1. SnZnSSe in P4/mmm: PET-OMat-S (machine-learned potential) (remark: without LO-TO splitting) highest phonon wavenumber at q = 0 (without LO–TO splitting) 139 1/cm